[a collision-limit estimate on PBE0-D3(BJ)] the gas-phase reaction Mo(CO)6 → Mo(CO)5 + CO (remark: not checked against measurements): upper-limit estimate of log10(k_∞ / s⁻¹) at T = 200 °C = 0.0, upper-limit estimate of log10(k_∞ / s⁻¹) at T = 300 °C = 3.2, upper-limit estimate of log10(k_∞ / s⁻¹) at T = 400 °C = 5.5
[a collision-limit estimate on PBE0-D3(BJ)] gas-phase reaction AlMe3(py) → AlMe3 + pyridine, py: pyridine (remark: not checked against measurements): upper-limit estimate of log10(k_∞ / s⁻¹) at T = 200 °C = 6.4, upper-limit estimate of log10(k_∞ / s⁻¹) at T = 300 °C = 8.5, upper-limit estimate of log10(k_∞ / s⁻¹) at T = 400 °C = 9.9
[a collision-limit estimate on ωB97M-V//PBE0-D3(BJ)] gas-phase reaction AsMe2(iBu) → AsMe2 + iBu (remark: not checked against measurements): upper-limit estimate of log10(k_∞ / s⁻¹) at T = 200 °C = -9.0, upper-limit estimate of log10(k_∞ / s⁻¹) at T = 300 °C = -3.9, upper-limit estimate of log10(k_∞ / s⁻¹) at T = 400 °C = -0.4
[a collision-limit estimate on CCSD(T)//PBE0-D3(BJ)] gas-phase reaction Pt(CO)3(SMe2) → Pt(CO)2(SMe2) + CO (remark: not checked against measurements; at the collision or kT/h limit): upper-limit estimate of log10(k_∞ / s⁻¹) at T = 400 °C = 13.1
[a collision-limit estimate on PBE0-D3(BJ)] gas-phase reaction V(SMe)4 → V(SMe)3 + SMe (remark: not checked against measurements): upper-limit estimate of log10(k_∞ / s⁻¹) at T = 200 °C = -8.3, upper-limit estimate of log10(k_∞ / s⁻¹) at T = 300 °C = -3.5, upper-limit estimate of log10(k_∞ / s⁻¹) at T = 400 °C = -0.1
[a collision-limit estimate on PBE0-D3(BJ)] gas-phase reaction GeCl3 → GeCl2 + Cl (remark: not checked against measurements): upper-limit estimate of log10(k_∞ / s⁻¹) at T = 200 °C = -5.6, upper-limit estimate of log10(k_∞ / s⁻¹) at T = 300 °C = -1.8, upper-limit estimate of log10(k_∞ / s⁻¹) at T = 400 °C = 0.9
[a collision-limit estimate on PBE0-D3(BJ)] gas-phase reaction NiCl2 → NiCl + Cl (remark: not checked against measurements): upper-limit estimate of log10(k_∞ / s⁻¹) at T = 200 °C = -25.0, upper-limit estimate of log10(k_∞ / s⁻¹) at T = 300 °C = -17.7, upper-limit estimate of log10(k_∞ / s⁻¹) at T = 400 °C = -12.6
[a collision-limit estimate on PBE0-D3(BJ)] gas-phase reaction Ti(C5Me5)(OH)3 → Ti(C5Me5)(OH)2 + OH (remark: not checked against measurements): upper-limit estimate of log10(k_∞ / s⁻¹) at T = 200 °C = -24.6, upper-limit estimate of log10(k_∞ / s⁻¹) at T = 300 °C = -17.0, upper-limit estimate of log10(k_∞ / s⁻¹) at T = 400 °C = -11.8
[a collision-limit estimate on PBE0-D3(BJ)] the gas-phase reaction MgCp(OSiMe3) → MgCp + OSiMe3 (remark: not checked against measurements): upper-limit estimate of log10(k_∞ / s⁻¹) at T = 200 °C = -31.3, upper-limit estimate of log10(k_∞ / s⁻¹) at T = 300 °C = -22.4, upper-limit estimate of log10(k_∞ / s⁻¹) at T = 400 °C = -16.2
[a collision-limit estimate on r2SCAN-D4//PBE0-D3(BJ)] gas-phase reaction Si(NMe2)3(NEt2) → Si(NMe2)3 + NEt2 (remark: not checked against measurements): upper-limit estimate of log10(k_∞ / s⁻¹) at T = 200 °C = -18.9, upper-limit estimate of log10(k_∞ / s⁻¹) at T = 300 °C = -11.9, upper-limit estimate of log10(k_∞ / s⁻¹) at T = 400 °C = -7.0
[a collision-limit estimate on ωB97M(2)//PBE0-D3(BJ)] gas-phase reaction Mg(iBu)Cl → MgCl + iBu (remark: not checked against measurements): upper-limit estimate of log10(k_∞ / s⁻¹) at T = 200 °C = -8.5, upper-limit estimate of log10(k_∞ / s⁻¹) at T = 300 °C = -3.7, upper-limit estimate of log10(k_∞ / s⁻¹) at T = 400 °C = -0.4
[a collision-limit estimate on ωB97M-V//PBE0-D3(BJ)] the gas-phase reaction Te(iPr)2 → Te(iPr) + iPr (remark: not checked against measurements): upper-limit estimate of log10(k_∞ / s⁻¹) at T = 200 °C = -1.8, upper-limit estimate of log10(k_∞ / s⁻¹) at T = 300 °C = 2.1, upper-limit estimate of log10(k_∞ / s⁻¹) at T = 400 °C = 4.8
[a collision-limit estimate on ωB97M-V//PBE0-D3(BJ)] gas-phase reaction Ni(CO)3(NMe3) → Ni(CO)3 + NMe3 (remark: not checked against measurements; unsure, as CCSD(T) disagrees): upper-limit estimate of log10(k_∞ / s⁻¹) at T = 200 °C = 11.5, upper-limit estimate of log10(k_∞ / s⁻¹) at T = 300 °C = 12.8
[a collision-limit estimate on PBE0-D3(BJ)] the gas-phase reaction ZrCl(OiPr)3 → Zr(OiPr)3 + Cl (remark: not checked against measurements): upper-limit estimate of log10(k_∞ / s⁻¹) at T = 200 °C = -37.5, upper-limit estimate of log10(k_∞ / s⁻¹) at T = 300 °C = -27.8, upper-limit estimate of log10(k_∞ / s⁻¹) at T = 400 °C = -21.0
[a collision-limit estimate on ωB97M-V//PBE0-D3(BJ)] the gas-phase reaction NbI2 → NbI + I (remark: not checked against measurements; unsure, as CCSD(T) disagrees): upper-limit estimate of log10(k_∞ / s⁻¹) at T = 200 °C = -20.3, upper-limit estimate of log10(k_∞ / s⁻¹) at T = 300 °C = -14.0, upper-limit estimate of log10(k_∞ / s⁻¹) at T = 400 °C = -9.6
[a collision-limit estimate on PBE0-D3(BJ)] gas-phase reaction AlEt3(CO) → AlEt3 + CO (remark: not checked against measurements): upper-limit estimate of log10(k_∞ / s⁻¹) at T = 200 °C = 12.9
[a collision-limit estimate on ωB97M(2)//PBE0-D3(BJ)] gas-phase reaction Si(GeH3)F3 → SiF3 + GeH3 (remark: not checked against measurements): upper-limit estimate of log10(k_∞ / s⁻¹) at T = 200 °C = -18.4, upper-limit estimate of log10(k_∞ / s⁻¹) at T = 300 °C = -12.0, upper-limit estimate of log10(k_∞ / s⁻¹) at T = 400 °C = -7.6
[a collision-limit estimate on ωB97M(2)//PBE0-D3(BJ)] gas-phase reaction AlBr2 → AlBr + Br (remark: not checked against measurements): upper-limit estimate of log10(k_∞ / s⁻¹) at T = 200 °C = -9.2, upper-limit estimate of log10(k_∞ / s⁻¹) at T = 300 °C = -5.0, upper-limit estimate of log10(k_∞ / s⁻¹) at T = 400 °C = -2.0
[a collision-limit estimate on CCSD(T)//PBE0-D3(BJ)] gas-phase reaction MgCp(SiMe3) → MgCp + SiMe3 (remark: not checked against measurements): upper-limit estimate of log10(k_∞ / s⁻¹) at T = 200 °C = -9.4, upper-limit estimate of log10(k_∞ / s⁻¹) at T = 300 °C = -4.7, upper-limit estimate of log10(k_∞ / s⁻¹) at T = 400 °C = -1.4
[a collision-limit estimate on CCSD(T)//PBE0-D3(BJ)] gas-phase reaction InMe2(NC4H8) → InMe2 + NC4H8, NC4H8: pyrrolidino (remark: not checked against measurements): upper-limit estimate of log10(k_∞ / s⁻¹) at T = 200 °C = -10.0, upper-limit estimate of log10(k_∞ / s⁻¹) at T = 300 °C = -4.8, upper-limit estimate of log10(k_∞ / s⁻¹) at T = 400 °C = -1.2
[a collision-limit estimate on CCSD(T)//PBE0-D3(BJ)] gas-phase reaction Si(NMe2)(OH)3 → Si(OH)3 + NMe2 (remark: not checked against measurements): upper-limit estimate of log10(k_∞ / s⁻¹) at T = 200 °C = -27.8, upper-limit estimate of log10(k_∞ / s⁻¹) at T = 300 °C = -19.5, upper-limit estimate of log10(k_∞ / s⁻¹) at T = 400 °C = -13.7
[a collision-limit estimate on ωB97M-V//PBE0-D3(BJ)] gas-phase reaction [Sn(OMe)4]2 → 2 Sn(OMe)4 (remark: not checked against measurements): upper-limit estimate of log10(k_∞ / s⁻¹) at T = 200 °C = 3.7, upper-limit estimate of log10(k_∞ / s⁻¹) at T = 300 °C = 6.6, upper-limit estimate of log10(k_∞ / s⁻¹) at T = 400 °C = 8.5
[a collision-limit estimate on r2SCAN-D4//PBE0-D3(BJ)] gas-phase reaction GeH2F2 → GeH2F + F (remark: not checked against measurements): upper-limit estimate of log10(k_∞ / s⁻¹) at T = 200 °C = -41.1, upper-limit estimate of log10(k_∞ / s⁻¹) at T = 300 °C = -30.9, upper-limit estimate of log10(k_∞ / s⁻¹) at T = 400 °C = -23.7
[a collision-limit estimate on ωB97M(2)//PBE0-D3(BJ)] gas-phase reaction CHF3 → CF3 + H (remark: not checked against measurements): upper-limit estimate of log10(k_∞ / s⁻¹) at T = 200 °C = -32.3, upper-limit estimate of log10(k_∞ / s⁻¹) at T = 300 °C = -23.6, upper-limit estimate of log10(k_∞ / s⁻¹) at T = 400 °C = -17.6
[a collision-limit estimate on r2SCAN-D4//PBE0-D3(BJ)] gas-phase reaction [Mg(NiPr2)2]2 → 2 Mg(NiPr2)2 (remark: not checked against measurements): upper-limit estimate of log10(k_∞ / s⁻¹) at T = 200 °C = 3.8, upper-limit estimate of log10(k_∞ / s⁻¹) at T = 300 °C = 6.9, upper-limit estimate of log10(k_∞ / s⁻¹) at T = 400 °C = 9.0
[a collision-limit estimate on CCSD(T)//PBE0-D3(BJ)] gas-phase reaction Ir(MeCp)(chd) → Ir(chd) + MeCp, chd: 1,3-cyclohexadiene (remark: not checked against measurements): upper-limit estimate of log10(k_∞ / s⁻¹) at T = 200 °C = -36.7, upper-limit estimate of log10(k_∞ / s⁻¹) at T = 300 °C = -26.6, upper-limit estimate of log10(k_∞ / s⁻¹) at T = 400 °C = -19.5
[a collision-limit estimate on r2SCAN-D4//PBE0-D3(BJ)] gas-phase reaction Se(SH)2 → Se(SH) + SH (remark: not checked against measurements): upper-limit estimate of log10(k_∞ / s⁻¹) at T = 200 °C = -5.7, upper-limit estimate of log10(k_∞ / s⁻¹) at T = 300 °C = -1.6, upper-limit estimate of log10(k_∞ / s⁻¹) at T = 400 °C = 1.2
[a collision-limit estimate on r2SCAN-D4//PBE0-D3(BJ)] gas-phase reaction Ge(dmamp)2 → Ge(dmamp) + dmamp, dmamp: 1-dimethylamino-2-methyl-2-propoxo (remark: not checked against measurements): upper-limit estimate of log10(k_∞ / s⁻¹) at T = 200 °C = -17.8, upper-limit estimate of log10(k_∞ / s⁻¹) at T = 300 °C = -10.9, upper-limit estimate of log10(k_∞ / s⁻¹) at T = 400 °C = -6.1
[a collision-limit estimate on ωB97M(2)//PBE0-D3(BJ)] gas-phase reaction Al(CF3)Cl2 → AlCl2 + CF3 (remark: not checked against measurements): upper-limit estimate of log10(k_∞ / s⁻¹) at T = 200 °C = -16.9, upper-limit estimate of log10(k_∞ / s⁻¹) at T = 300 °C = -10.8, upper-limit estimate of log10(k_∞ / s⁻¹) at T = 400 °C = -6.5
[a collision-limit estimate on ωB97M-V//PBE0-D3(BJ)] gas-phase reaction Zn(allyl)2 → Zn(allyl) + allyl (remark: not checked against measurements): upper-limit estimate of log10(k_∞ / s⁻¹) at T = 200 °C = -6.2, upper-limit estimate of log10(k_∞ / s⁻¹) at T = 300 °C = -1.7, upper-limit estimate of log10(k_∞ / s⁻¹) at T = 400 °C = 1.5
[a collision-limit estimate on r2SCAN-D4//PBE0-D3(BJ)] the gas-phase reaction InH2(OSiMe3) → InH2 + OSiMe3 (remark: not checked against measurements): upper-limit estimate of log10(k_∞ / s⁻¹) at T = 200 °C = -23.8, upper-limit estimate of log10(k_∞ / s⁻¹) at T = 300 °C = -16.4, upper-limit estimate of log10(k_∞ / s⁻¹) at T = 400 °C = -11.2
[a collision-limit estimate on ωB97M-V//PBE0-D3(BJ)] gas-phase reaction AlCl3(NH2Me) → AlCl3 + MeNH2 (remark: not checked against measurements): upper-limit estimate of log10(k_∞ / s⁻¹) at T = 200 °C = -1.0, upper-limit estimate of log10(k_∞ / s⁻¹) at T = 300 °C = 2.3, upper-limit estimate of log10(k_∞ / s⁻¹) at T = 400 °C = 4.6